{"formula": "2H-SnS2", "sg": "P-3m1", "case": "sheet, 2 layers", "xc": "PBE+D3(BJ)", "cleavage energy E_cl [J m-2]": 0.34}